DFT results

At the HISS level, a Ge dangling bond (backed by two O and one Ge) with P in place of the Ge near the interface of GeO2 on Ge(001) (model 2) (depth in a-GeO2 = 1.2 Å, relative to interface 1) (remark: one site in one model; a metastable level in HSE06; the defect moves or rebonds away from this site; its depth differs with its charge; the same calculation in HSE06 missed its lab check) shows an Et − Ev (+2/+1), Ge of 0.53 eV.

At the r²SCAN level, a Ge vacancy near the HfO2/Ge(001) interface (in Ge, 1.8 Å from interface 1 (upper Ge(001) face in contact with HfO2), site coordinated by 4 Ge) (remark: one site in one model; one charge is only metastable; the defect moves or rebonds away from this site; includes a wider rearrangement of the stack; the same calculation in HSE06 missed its lab check) shows an Et − Ev (+4/+3), Ge of -0.26 eV and an Et − Ev (+3/+2), Ge of -0.14 eV.